At the DFT (r2SCAN) level, a Ga atom (bonded to 4 O; 3.50 Å from the defect) at interstitial H (charge -1; as a hydroxyl; nearest metals Zn at 2.3 Å, In at 2.5 Å, In at 2.6 Å, In at 3.0 Å and Ga at 3.5 Å) in amorphous InGaZnO4 of low density (5.53 g/cm³) (remark: such values missed their lab check; a learned potential made the glass; metals trap two of the electrons, and in HSE06 such forms are almost never as stable as charge +1; includes a lasting rearrangement of the glass) shows a nuclear quadrupole coupling constant C_Q of ⁷¹Ga of -9.6 MHz and a η (EFG) of 0.50.

At the HSE06-D3(BJ)//r2SCAN+rVV10 level, the reaction [C4H9O3P]H* + MoO2Cl2 → [C4H9O3P]MoO2Cl* + HCl at a full inhibitor layer of butylphosphonic acid (bound by BuPO3H2 + OH* → PC4H10O3* + H2O; 0.7 per nm²) on methylated amorphous SiO2 (a model of SiOCH), with 2.8 Si-CH3 and 1.4 OH per nm² (1.45 nm² cell) (remark: not checked against measurements; from a constrained structure, not a true saddle; one patch of a glass that a learned potential made; the constraint may raise the top; the slab may have a lower form) shows a transition-state level, with the zero of energy at the separated reactants of -0.48 eV and an activation energy Ea referenced to the adsorbed state of 0.61 eV.

At the r2SCAN+rVV10 level, a 4-atom Mo nanocluster on the CH3-capped Si(111) surface, one CH3 per top Si atom (lowest form found, unreacted with the surface) (remark: this method missed its lab check; an atom lies within the surface; includes the cost of raising sunken adatoms to the surface; rests on an intact structure that is metastable against reacting with the surface) shows an energy per atom to break the cluster up completely into isolated adatoms on the surface of 0.28 eV and an energy cost of splitting off one atom as an isolated adatom of 1.79 eV.

According to r2SCAN+rVV10//rev-vdW-DF2, Mo(CH2CHCH2)Cp(CO)2 adsorbed on Mo(110) precovered with 1.7 (Cp) per nm² (1.75 nm² cell) (remark: the same calculation in rev-vdW-DF2 missed its lab check on clean surfaces; an adsorbed state may be short-lived; it may split as it lands) has an adsorption energy difference from the bare surface (positive if weaker) of 0.05 eV.

At the rev-vdW-DF2//r2SCAN+rVV10 level, methoxo(methyl)bis(methylcyclopentadienyl)hafnium adsorbed on a full inhibitor layer of acetic acid (bound by AcOH → C2H3O2* + ½ H2; 7.6 per nm²) on bare (0001) face of ruthenium (1.57 nm² cell) (remark: not checked against measurements) shows a molecular adsorption energy (negative if bound) of -0.49 eV.